r²SCAN predicts that MgHgS$_{2}$ (Pna2$_{1}$) has an optical permittivity ε$_{opt}$ of 5.42, an ε$_{ion}$ of 5.82, an index of refraction of 2.33, a linear birefringence of 0.028, a below-gap reflectance of 0.159 and an electronic dipole polarizability of 13.8 Å³ per formula unit.
HSE06 predicts that Zr$_{5}$Ti$_{7}$O$_{24}$ (P2) has an optical permittivity ε$_{opt}$ of 5.20, an index of refraction of 2.28, a linear birefringence of 0.171, a below-gap reflectance of 0.152 and an electronic dipole polarizability of 54.9 Å³ per formula unit.
HSE06 gives Ba$_{2}$Zr$_{3}$S$_{8}$ (C2/m) an optical permittivity ε$_{opt}$ of 5.55, an index of refraction of 2.36, a linear birefringence of 0.275, a below-gap reflectance of 0.163 and an electronic dipole polarizability of 51.2 Å³ per formula unit.
HSE06 predicts that HgCd$_{3}$S$_{4}$ (P$\bar{4}$3m) has an optical permittivity ε$_{opt}$ of 5.70, an index of refraction of 2.39, a linear birefringence of 0.000, a below-gap reflectance of 0.168 and an electronic dipole polarizability of 29.3 Å³ per formula unit.
r²SCAN predicts that LaMoO$_{4}$Br (Pc) has an optical permittivity ε$_{opt}$ of 4.38, an ε$_{ion}$ of 9.91, an index of refraction of 2.09, a linear birefringence of 0.036, a below-gap reflectance of 0.125 and an electronic dipole polarizability of 14.8 Å³ per formula unit.
r²SCAN predicts that CdRh$_{2}$O$_{4}$ (Fd$\bar{3}$m) has an optical permittivity ε$_{opt}$ of 7.50, an ε$_{ion}$ of 3.63, an index of refraction of 2.74, a linear birefringence of 0.000, a below-gap reflectance of 0.216 and an electronic dipole polarizability of 13.9 Å³ per formula unit.
HSE06 gives Mg$_{2}$Sn$_{3}$O$_{8}$ (C2/m) an optical permittivity ε$_{opt}$ of 3.32, an index of refraction of 1.82, a linear birefringence of 0.156, a below-gap reflectance of 0.085 and an electronic dipole polarizability of 16.8 Å³ per formula unit.
HSE06 predicts that Ca$_{2}$ZnAsP (Cmc2$_{1}$) has an optical permittivity ε$_{opt}$ of 8.35, an index of refraction of 2.89, a linear birefringence of 0.040, a below-gap reflectance of 0.236 and an electronic dipole polarizability of 19.4 Å³ per formula unit.
HSE06 predicts that AgIn$_{2}$AsTe$_{2}$ (I$\bar{4}$m2) has an optical permittivity ε$_{opt}$ of 9.92, an index of refraction of 3.15, a linear birefringence of 0.004, a below-gap reflectance of 0.268 and an electronic dipole polarizability of 33.8 Å³ per formula unit.
r2SCAN and PBEsol+U predicts that BiMgIrO$_{6}$ (P$\bar{3}$1c) has an optical permittivity ε$_{opt}$ of 38.3, an ε$_{ion}$ of 20.4, an index of refraction of 6.19, a linear birefringence of 3.598, a below-gap reflectance of 0.521 and an electronic dipole polarizability of 23.8 Å³ per formula unit.
r²SCAN gives Ca$_{2}$(AsO$_{4}$)Cl (Pbcm) an optical permittivity ε$_{opt}$ of 3.01, an ε$_{ion}$ of 6.29, an index of refraction of 1.73, a linear birefringence of 0.022, a below-gap reflectance of 0.072 and an electronic dipole polarizability of 11.8 Å³ per formula unit.
HSE06 predicts that TiSnGeO$_{6}$ (P$\bar{3}$1c) has an optical permittivity ε$_{opt}$ of 4.56, an index of refraction of 2.13, a linear birefringence of 0.143, a below-gap reflectance of 0.131 and an electronic dipole polarizability of 12.2 Å³ per formula unit.
r²SCAN predicts that SnNb$_{2}$O$_{6}$ (R3m) has an optical permittivity ε$_{opt}$ of 5.49, an ε$_{ion}$ of 63.2, an index of refraction of 2.34, a linear birefringence of 0.017, a below-gap reflectance of 0.161 and an electronic dipole polarizability of 17.9 Å³ per formula unit.
r²SCAN gives CaYCuTe$_{2}$S (Cmcm) an optical permittivity ε$_{opt}$ of 8.56, an ε$_{ion}$ of 9.40, an index of refraction of 2.93, a linear birefringence of 0.090, a below-gap reflectance of 0.241 and an electronic dipole polarizability of 25.9 Å³ per formula unit.
HSE06 predicts that ScCrN$_{2}$ (R$\bar{3}$m) has an optical permittivity ε$_{opt}$ of 9.06, an index of refraction of 3.01, a linear birefringence of 0.018, a below-gap reflectance of 0.251 and an electronic dipole polarizability of 6.94 Å³ per formula unit.
HSE06 predicts that Dy$_{2}$Be$_{2}$GeO$_{7}$ (P$\bar{4}$2$_{1}$m) has an optical permittivity ε$_{opt}$ of 3.42, an index of refraction of 1.85, a linear birefringence of 0.037, a below-gap reflectance of 0.089 and an electronic dipole polarizability of 13.9 Å³ per formula unit.